{"compound": "tetragonal Y₃Ni₄B₄C₃", "space_group": "I4/mmm", "system": "after r2SCAN structural relaxation", "method": "r²SCAN + Boltzmann transport with a constant relaxation time", "remark": "this method missed its lab check on Hall coefficients for a constant mean free path", "ordinary low-field Hall coefficient RH for B ∥ a at 295 K (negative for electrons) [×10⁻¹⁰ m³/C]": -5.23, "low-field ordinary Hall coeff. (295 K, B ∥ c, n-type negative) [×10⁻¹⁰ m³/C]": -4.98, "direction-averaged ordinary low-field Hall coefficient RH at 295 K (negative for electrons) [×10⁻¹⁰ m³/C]": -5.15}
{"compound": "lanthanum substituted on the zirconium site at the 180° domain wall on (010) in ferroelectric Pca2_1 ZrO₂", "system": "Pbca-type wall (tetragonal X2⁻ mode changes sign, polar layers in register), net charge -1, defect at fractional position (0, 0, 0) of the nonpolar parent, wall area 54 Å² per defect", "method": "PBEsol on r²SCAN+rVV10 geometries", "remark": "not checked against measurements; uncorrected for its images' field, which can attract the wall", "Eb to the domain wall (positive if attractive) [eV]": 0.073, "abs(ΔE) between the two domains [eV]": 0.000}
{"compound": "amorphous oxide with a metal composition of In:Ga:Zn = 1:2:1", "system": "O atom (neighbours Ga at 1.83 Å (which has 4 O), Zn at 1.99 Å (4 O), In at 2.13 Å (5 O)), lower-energy rearrangement of defect-free quenched sample 2, with a broadening of 1 eV, photon energies calibrated to the peak measured for ZnO", "method": "r²SCAN with half a core hole", "remark": "not checked against measurements; a learned potential made the glass", "σ_abs at the only O K-edge peak [Mb]": 1.43}
{"compound": "SiCl₃N(CH₃)₂* → N(CH₃)₂* + SiCl₃* on Si-terminated TaSi₂(10-12)", "method": "r²SCAN+rVV10//rev-vdW-DF2", "remark": "not checked against measurements", "reaction energy at infinite separation of the adsorbed species [eV]": -0.88}
{"compound": "wurtzite-type ZnO with sodium substituted on 4.17% and scandium on 4.17% of the cation sites", "system": "σ = 0, single SQS configuration, Zn₄₄Na₂Sc₂O₄₈", "method": "PBEsol", "remark": "the same calculation in HSE06 missed its lab check", "calculated energy gap (counting any defect levels) [eV]": 0.87}
{"compound": "monoclinic HfO₂", "system": "F_{O}–v_{O} pair, lowest-energy configuration for each charge state", "method": "HSE06", "remark": "the pair may not be bound; the supercell may bias an open shell's anisotropy; its two charges lie on unlike sites or axes; not checked against measurements", "defect level E(+2/+1) − Ev, hydrostatic strain with ΔV/V₀ = -1.5% [eV]": 3.769, "defect level E(+2/+1) − Ev, hydrostatic strain with ΔV/V₀ = +1.5% [eV]": 3.774, "defect level E(+2/+1) − Ev, (001) biaxial strain of -2% [eV]": 3.848, "defect level E(+2/+1) − Ev, (001) biaxial strain of +2% [eV]": 3.732, "defect level E(+2/+1) − Ev, uniaxially stressed along [100] to -1% strain [eV]": 3.806, "defect level E(+2/+1) − Ev, uniaxially stressed along [100] to +1% strain [eV]": 3.729}
{"compound": "1,3-dimethylimidazol-2-ylidene adsorbed on Si(100)-(2×1), with one H on each dimer atom", "system": "coverage 0.85 per nm², intact", "method": "RPBE-D3//r²SCAN+rVV10", "remark": "not checked against measurements", "Ead (negative values indicate attraction to the surface) [eV]": -0.35}
{"compound": "gaseous TaCl4(NSi2H6)", "system": "name: tetrachloro(disilylamido)tantalum", "method": "binary-encounter-Bethe (BEB) theory on Hartree-Fock orbitals with an ωB97M-V threshold", "remark": "not checked against measurements; Hartree-Fock's electronic state may differ from DFT's", "σ_ion (total, electron impact, 12 eV) [Å²]": 0.377, "σ_ion (total, electron impact, 15 eV) [Å²]": 2.55, "σ_ion (total, electron impact, 20 eV) [Å²]": 8.73, "σ_ion (total, electron impact, 30 eV) [Å²]": 17.2, "σ_ion (total, electron impact, 50 eV) [Å²]": 23.8, "σ_ion (total, electron impact, 70 eV) [Å²]": 24.9}
{"compound": "cubic NbC", "space_group": "Fm-3m", "system": "point defect W_{Nb}", "method": "r2SCAN", "remark": "not checked against measurements", "defect formation energy of dissolved W, chemical potentials fixed by bulk W and bulk Nb [eV]": 1.75}
{"compound": "tetragonal WSi₂", "space_group": "I4/mmm", "system": "diffusion of interstitial tin", "method": "r2SCAN", "remark": "not checked against measurements; may not be converged with the cell's size; a lower, disordered structure isn't counted", "dissolution energy of Sn at the rate-limiting saddle point (reference: bulk tin) [eV]": 11.15}
{"compound": "pristine (101) facet of anatase TiO₂", "system": "surface Ti atom (bonded to 5 O, and to Cl of the adsorbate; 0.8 Å below the adsorbate-free surface's top heavy atom) beside the adsorbed product of the step MoO2Cl2 → MoO2Cl* + Cl*, coverage 0.86 × 10¹⁴ cm⁻²", "method": "r²SCAN ΔSCF on r²SCAN+rVV10 geometries", "remark": "its lab check passed, but had no case like this; its calibration, in a metal, may not carry over; the product may have lower forms; less sure for a transition metal in a compound", "Ti 2p3/2 binding energy (referenced to the vacuum level of the adsorbate-free surface, calibrated to one measured line) [eV]": 463.21}
{"compound": "WC-type TaN", "system": "Ga_{Ta}–v_{Ta} pair, most stable configuration on the diffusion path", "method": "r2SCAN", "remark": "a rival form or path lies close; not checked against measurements", "Ω_rel [Å³]": -3.6}